{"compound": "am-InGaZnO4", "system": "In atom (bonded to 6 O; 3.46 Å from the defect) at interstitial H (charge -1; as H on metal; nearest metals Zn at 1.6 Å, In at 2.1 Å, Zn at 2.8 Å, In at 3.0 Å and Ga at 3.3 Å)", "method": "LAK on r²SCAN geometries", "remark": "such values missed their lab check, which had only other elements; a learned potential made the glass; usually not the lowest form at this charge; the sign means little, as η is near 1", "¹¹⁵In quadrupolar coupling constant C_Q [MHz]": 197}
{"compound": "amorphous mixed oxide of indium, gallium and zinc in the atomic proportions 2:1:1", "system": "In atom (bonded to 5 O; 2.54 Å from the defect) at interstitial H (charge +1; as a hydroxyl; nearest metals Zn at 2.5 Å, In at 2.5 Å, In at 2.6 Å, Ga at 2.7 Å and In at 3.1 Å)", "method": "LAK on r²SCAN geometries", "remark": "such values missed their lab check, which had only other elements; a learned potential made the glass", "¹¹⁵In quadrupolar coupling constant C_Q [MHz]": -202}